DFT results

Formula & Case & Functional & Remark & Result \\
\hline
HF adsorbed on silicon-terminated PtSi(011) (lattice axes b < a < c) with a precoverage of 5.1 F per nm² & slab area 1.58 × 10⁻¹⁴ cm² per cell & optB88-vdW//rev-vdW-DF2 & the same calculation in rev-vdW-DF2 missed its lab check on clean surfaces & E$_{ad}$ (negative = bound) -0.28 eV; coverage-induced change in adsorption energy from the clean surface (positive if weaker) -0.03 eV \\
Ir(MeCp)(chd) adsorbed on Ir(100) & chd: 1,3-cyclohexadiene & optB88-vdW//rev-vdW-DF2 & the same calculation in rev-vdW-DF2 missed its lab check; an adsorbate's ring lies on the surface, and has nearly left its metal & E$_{ad}$ (negative = bound) -4.53 eV; formation energy (reference species: Ir(s), CH$_4$(g), H$_2$(g)) 9.06 eV \\
SiCl$_4$ on Ni/Si-terminated NiSi(111) with preadsorbed acac (1.9 nm⁻²) & 1.54 nm² cell, acac: acetylacetonate & rev-vdW-DF2 & this method missed its lab check on clean surfaces & E$_{ad}$ (negative = bound) -0.51 eV \\
XeF$_2$ adsorbed on fluorinated anatase TiO$_2$(101), with 5.2 terminal F and 5.2 bridging F per nm² & adsorbed as the whole molecule, 0.86 per square nanometre & r2SCAN+rVV10 & not checked against measurements & energy of adsorption, negative when adsorption is favorable -0.36 eV \\
Ru(C2H5)Cp(CO)2 adsorbed on Ru(10-15) precovered with 4.1 C2H5 per nm² & slab area 1.69 × 10⁻¹⁴ cm² per cell & r2SCAN+rVV10//rev-vdW-DF2 & the same calculation in rev-vdW-DF2 missed its lab check on clean surfaces & E$_{ad}$ (negative = bound) -2.50 eV \\
WF$_6$ on hydroxyl-covered monoclinic ZrO$_2$ ($\bar{1}$11) with μ1-OH, bridging OH and H$_2$O densities of 2.3, 2.3 and 2.3 nm⁻², respectively & adsorbed as the whole molecule, 0.75 per square nanometre & ωB97M-V//r2SCAN+rVV10 & not checked against measurements; partly dissociated, with a bond stretched by over 18%; a bond of the surface opens & energy of adsorption, negative when adsorption is favorable -2.83 eV \\
HCOOH adsorbed on Mo(110) precovered with 2.7 N(CH3)2 per nm² & 1.12 nm² cell & optB88-vdW//rev-vdW-DF2 & the same calculation in rev-vdW-DF2 missed its lab check on clean surfaces & E$_{ad}$ (negative = bound) -1.62 eV; coverage-induced change in adsorption energy from the clean surface (positive if weaker) 0.10 eV \\
MeSH adsorbed on Si(111), with one H on each top Si atom & adsorbed as the whole molecule, 0.87 per square nanometre & RPBE-D3//r2SCAN+rVV10 & not checked against measurements & energy of adsorption, negative when adsorption is favorable -0.21 eV \\